Simulation summary

Compound, Symmetry, System, Theory, Remark, Result
SrCr4Se8, "R-3m, No. 166", calculated at 600 K, r2SCAN+rVV10, -, median group velocity of heat-carrying phonons along the direction of lowest thermal conductivity 1.1 km/s; τ_median of heat carriers along the axis of smallest κ 12 ps
Sn3(PO4)F3, "R3, No. 146", hole-type charge carriers, r2SCAN + SOC, -, Seebeck coefficient α for a doping density of 1e+18/cm³ at 600 K 816 μV K⁻¹; Seebeck coefficient α for a doping density of 1e+19/cm³ at 600 K 618 μV K⁻¹; Seebeck coefficient α for a doping density of 1e+20/cm³ at 600 K 420 μV K⁻¹; Seebeck coefficient α for a doping density of 1e+21/cm³ at 600 K 221 μV K⁻¹
wolframite InTaO4, P2/c, holes, r2SCAN + SOC, -, Seebeck coefficient α for a doping density of 1e+18/cm³ at 600 K 831 μV K⁻¹; Seebeck coefficient α for a doping density of 1e+19/cm³ at 600 K 633 μV K⁻¹; Seebeck coefficient α for a doping density of 1e+20/cm³ at 600 K 436 μV K⁻¹; Seebeck coefficient α for a doping density of 1e+21/cm³ at 600 K 247 μV K⁻¹
ordered Mg0.25Cd0.75Se, "P-43m, No. 215", calculated at 300 K, r2SCAN+rVV10, -, third-order anharmonic force in classically sampled thermal configurations as a percent of the harmonic force 23; % of heat-carrying phonon scattering from 4ph processes 25; percentage contribution of tunneling to thermal conductivity 3
Sr2BiIn3O8, "R3m, No. 160", -, DFT-r2SCAN, -, Sr phonon band center 151 cm^-1; Bi phonon band center 108 cm^-1; In phonon band center 166 cm^-1; O phonon band center 378 cm^-1
Ba2MnAs2, "Ibam, No. 72", -, r2SCAN+rVV10, -, Ba phonon band center 81 cm^-1; Mn phonon band center 166 cm^-1; As phonon band center 129 cm^-1
CsGdSiS4, "P212121, No. 19", -, r2SCAN+rVV10 and HSE06, signs depend on the cell's orientation, piezoelectric matrix element e14 (stress-charge form) 0.00 C m⁻²; piezoelectric matrix element e25 (stress-charge form) 0.02 C m⁻²; piezoelectric matrix element e36 (stress-charge form) -0.04 C m⁻²
Ti3VC4, Cmmm, -, DFT-r2SCAN, -, S11 at 0 K 2.08 1/TPa; S22 at 0 K 2.01 1/TPa; S33 at 0 K 2.08 1/TPa; S12 at 0 K -0.39 1/TPa; S13 at 0 K -0.45 1/TPa; S23 at 0 K -0.39 1/TPa
B6O (boron suboxide), "R-3m, No. 166", calculated at 300 K, DFT-r2SCAN, -, median phonon mean free path for heat conduction 740 nm; median speed of heat-carrying phonons 8.3 km/s; median relaxation time of heat-carrying phonons 80 ps
PrCrTeO6, "P-31c, No. 163", calculated at 600 K, r2SCAN+U, -, frequency at which the normalised accumulated lattice thermal conductivity for 100 nm crystallites reaches 50% 83 cm^-1; frequency at which the normalised accumulated lattice thermal conductivity for 100 nm crystallites reaches 90% 329 cm^-1
wollastonite (calcium metasilicate), "P-1, No. 2", calculated at 600 K, DFT-r2SCAN, -, phonon thermal conductivity in the a direction inside one 100 nm grain 2.0 W/mK; b-axis κph within one 100 nm crystallite 3.1 W/mK; κL ∥ c (within one 100 nm grain) 1.9 W/mK
Tl2CdGeTe4, "I-42m, No. 121", -, HSE06 + SOC, -, intrinsic a-axis conductivity per unit relaxation time (σa/τ) at T = 300 K 2.5e-05 ×10¹⁸ per Ω m s; intrinsic a-axis conductivity per unit relaxation time (σa/τ) at T = 600 K 0.022 ×10¹⁸ per Ω m s; intrinsic a-axis conductivity per unit relaxation time (σa/τ) at T = 900 K 0.26 ×10¹⁸ per Ω m s; intrinsic electrical conductivity in the c direction divided by the relaxation time at 300 K 1.3e-05 ×10¹⁸ per Ω m s; intrinsic electrical conductivity in the c direction divided by the relaxation time at 600 K 0.012 ×10¹⁸ per Ω m s; intrinsic electrical conductivity in the c direction divided by the relaxation time at 900 K 0.16 ×10¹⁸ per Ω m s